LaY2Al6 in P6/mmm; r²SCAN; reflectivity (450 nm) 56 %; reflectivity (550 nm) 55 %; reflectivity (633 nm) 54 %; reflectivity (650 nm) 54 %
BaGe7P12 in R-3; r²SCAN; mean atoms-in-molecules (AIM) charge on Ba 1.52 e; mean atoms-in-molecules (AIM) charge on Ge 0.57 e; mean atoms-in-molecules (AIM) charge on P -0.46 e
InAl2As3 in Cc; r2SCAN+rVV10; valence-band hole effective mass at an angle of 15° to the reciprocal axis c* 0.38 m_0; mh* (15° from a) 0.55 m_0; effective mass of holes in the b direction 0.76 m_0
BaSe3 in P21212; r2SCAN+rVV10; average atomic basin volume of barium from Bader analysis 27.4 Å³; average atomic basin volume of selenium from Bader analysis 31.0 Å³
YAuGa in P63/mmc; r²SCAN; CIELAB lightness L* 76; a* coordinate in CIELAB color space 0.00; CIELAB b* (+ yellow, − blue) 14; chroma C* 14
TlCeAgS3 in Cmcm; r2SCAN+rVV10; formation energy per atom -1.20 eV per atom
Ag2VCl5 in Imm2; HSE; computed electronic band gap 2.36 eV
CsCeZn2Br8 in R-3; r2SCAN+U; formation energy per atom -1.60 eV per atom
Y4Pd3Cu in Pmm2; r²SCAN; elastic constant C11 104 GPa; elastic constant C12 70.7 GPa; elastic constant C13 60.8 GPa; elastic constant C22 116 GPa; elastic constant C23 78.4 GPa; elastic constant C33 122 GPa
Ag2CuSiTe4 in I-4; r2SCAN+rVV10; density of states at the Fermi level 0.75 per eV per atom
Zr3PdZn8 in R3m; r²SCAN; worst-axis ρ0λ 39.8 ×10⁻¹⁶ Ω m²; current spin polarisation P 9 %
CmSCl in P21/c; r2SCAN+rVV10; cell volume per atom 25.8 Å3/atom
BaSmCuS3 in Cmcm; r²SCAN (remark: 4f levels left out); band gap pressure coefficient -15.2 meV/GPa; computed derivative of the band gap with respect to ln V 0.85 eV; computed rate of change of the minimum vertical gap with the natural logarithm of volume -0.05 eV; bulk modulus of elasticity 55.5 GPa
Y2Au6Zn in P-3m1; r²SCAN; CIELAB lightness L* 88; a* coordinate in CIELAB color space -3; CIELAB b* (+ yellow, − blue) 8; chroma C* 9
rhombohedral double perovskite Ba2LaIrO6; r²SCAN; per-atom electron population of the occupied Ba(5p) states 5.9; occupied Ba 5p band centre relative to EF -12.55 eV; per-atom electron population of the occupied La(5d) states 1.3; occupied La 5d band centre relative to EF -3.77 eV; per-atom electron population of the occupied La(4f) states 0.3; occupied La 4f band centre relative to EF -2.94 eV
Sr2DyBiO6 in R-3; HSE (remark: 4f levels left out); computed Eg^dir 4.03 eV; computed fundamental gap including spin–orbit effects 3.89 eV; computed minimum direct band gap with spin-orbit coupling 4.05 eV
BaSrZnSe3 in Pnma; r2SCAN+rVV10; Zn–Se nearest-neighbor distance 2.43 Å; Sr–Se nearest-neighbor distance 3.16 Å; Ba–Se nearest-neighbor distance 3.20 Å
Sr3MnNb2O9 in P-3m1; r2SCAN+U; per-atom electron population of the occupied Mn(3d) states 5.2; Mn 3d-band center vs. VBM (occupied states) -2.43 eV; per-atom electron population of the occupied Nb(4d) states 2.6; Nb 4d-band center vs. VBM (occupied states) -5.58 eV; per-atom electron population of the occupied O(2p) states 5.1; O 2p-band center vs. VBM (occupied states) -4.05 eV
Ti3Al2Sn in Cmmm; r²SCAN; bulk modulus B 114 GPa
Tl2Mn2InSe6 in C2/m; r2SCAN+rVV10; thallium electric field gradient (Vzz) -9.76 ×10²¹ V/m²; asymmetry parameter of the electric field gradient at Tl 0.40; manganese electric field gradient (Vzz) 0.28 ×10²¹ V/m²; asymmetry parameter of the electric field gradient at Mn 0.22; absolute value of the nuclear quadrupole coupling constant of manganese 2.25 MHz; highest pure quadrupole resonance frequency of manganese 0.668 MHz
Hf6AlBi2 in P-62m; r²SCAN; bare conduction-electron plasma energy Ep 1.57 eV; smallest eigenvalue of the unscreened plasma frequency tensor 0.95 eV; energy of the lowest plasmon mode 17.31 eV; solar energy absorption of an opaque layer 46 %; VLT (10 nm film) 20 %; bandwidth of hyperbolic dispersion 0.00 eV
MnSbF2 in R-3m; r2SCAN+U+rVV10; VLT (10 nm film) 48 %; bandwidth of hyperbolic dispersion 2.68 eV; average interband contribution to Im(ε) in the 800–2500 nm range 0.00
Ca12Co7FeO24 in P2; r2SCAN+U; electron effective mass 35.00 m_0
Y2RhGa3 in Cm; r²SCAN; worst-axis ρ0λ 21.6 ×10⁻¹⁶ Ω m²